formula	system	functional	remark	result
wurtzite GaN with Sb on 16.7% of the cation sites	stress-free, one quasi-random Ga40Sb8N48 cell, uniform polarization reversal through the layered hexagonal structure	DFT-r2SCAN	not checked against measurements; an electronic state is unsure; a structure has almost no gap, so the k-mesh may be too coarse	energy difference between the reversed and initial states at fixed dopant positions 9.8 meV per formula unit
HfO2 in the polar orthorhombic Pca2_1 structure with N substituted on 3.12% and H on 3.12% of the anion sites	Hf32O60N2H2 cell at zero stress, coherent polarization reversal in which polar layers become spacers and vice versa	DFT-r2SCAN	not checked against measurements	energy difference between the reversed and initial states at fixed dopant positions 38.3 meV per formula unit; P_s along c (ΔP/2) 50.5 μC/cm²
polar orthorhombic (Pca21) Hf0.5Zr0.5O2 with Ba on 3.12% of the cation sites and compensating vacancies on 1.56% of the O sites	(111) film at +3% biaxial strain, one quasi-random Zr16Hf15BaO63 cell, uniform polarization reversal with the polar and spacer layers swapping roles	DFT (LDA)	not checked against measurements	energy difference between the reversed and initial states at fixed dopant positions 11.9 meV per formula unit; P_s along c (ΔP/2) 44.7 μC/cm²
cation-codoped polar orthorhombic Hf0.5Zr0.5O2 containing Mg (3.12% of cation sites) and W (3.12% of cation sites)	all stresses relaxed to zero, one SQS model Hf15Zr15MgWO64, homogeneous (not domain-wall) switching with polar and spacer layers swapped	DFT (LDA)	not checked against measurements	energy difference between the reversed and initial states at fixed dopant positions -0.8 meV per formula unit; P_s along c (ΔP/2) 56.0 μC/cm²
HfO2 (polar orthorhombic Pca2₁) doped with Sr on 3.12% of the cation sublattice and charge-balanced by vacancies on 1.56% of O sites	(001) epitaxial film, biaxial strain of +2%, alloy modelled by one Hf31SrO63 SQS, spatially uniform switching via a tetragonal structure	DFT-PBEsol	not checked against measurements; the tetragonal structure is no minimum here, so the path may pass by others	energy difference between the reversed and initial states at fixed dopant positions 19.6 meV per formula unit; P_s along c (ΔP/2) 42.6 μC/cm²
polar orthorhombic (Pca21) ZrO2 with Sc on 12.5% of the cation sites and compensating vacancies on 3.12% of the O sites	(001) film at +2% biaxial strain, one quasi-random Zr28Sc4O62 cell, uniform polarization reversal through the tetragonal structure	DFT (LDA)	not checked against measurements; the polar phase is strongly distorted; the tetragonal structure is distorted	energy difference between the reversed and initial states at fixed dopant positions 4.3 meV per formula unit; P_s along c (ΔP/2) 38.6 μC/cm²
Hf0.5Zr0.5O2:(Al,H) in the polar Pca2₁ phase, 6.25% cation-site Al and 3.12% anion-site H	all stresses relaxed to zero, one SQS model Hf15Zr15Al2O62H2, homogeneous (not domain-wall) switching with polar and spacer layers swapped	DFT (LDA)	not checked against measurements	energy difference between the reversed and initial states at fixed dopant positions 32.8 meV per formula unit; P_s along c (ΔP/2) 49.0 μC/cm²
cation-codoped polar orthorhombic HfO2 containing Sc (6.25% of cation sites) and W (3.12% of cation sites)	all stresses relaxed to zero, one SQS model Hf29Sc2WO64, homogeneous (not domain-wall) switching with polar and spacer layers swapped	DFT-PBEsol	not checked against measurements	energy difference between the reversed and initial states at fixed dopant positions 1.3 meV per formula unit; P_s along c (ΔP/2) 54.1 μC/cm²
cation-codoped polar orthorhombic HfO2 containing Y (6.25% of cation sites) and Mo (3.12% of cation sites)	all stresses relaxed to zero, one SQS model Hf29Y2MoO64, homogeneous (not domain-wall) switching with polar and spacer layers swapped	DFT (LDA)	not checked against measurements	energy difference between the reversed and initial states at fixed dopant positions 1.1 meV per formula unit; P_s along c (ΔP/2) 56.4 μC/cm²
cation-codoped polar orthorhombic Hf0.5Zr0.5O2 containing La (6.25% of cation sites) and Ta (6.25% of cation sites)	(001) epitaxial film, biaxial strain of +2%, alloy modelled by one Hf14Zr14La2Ta2O64 SQS, spatially uniform switching via a tetragonal structure	r2SCAN+rVV10	not checked against measurements	energy difference between the reversed and initial states at fixed dopant positions -7.0 meV per formula unit; P_s along c (ΔP/2) 42.3 μC/cm²